crystal; space group; functional; volumetric mass density [g/cm³]; energy relative to the most stable decomposition products [meV/atom]; cohesive energy (E_coh) [eV per atom]; electronic DOS g(E_F) [per eV per atom]
MgNbN2; P63/mmc; r2SCAN meta-GGA; 5.82; 12; 5.68; 0.33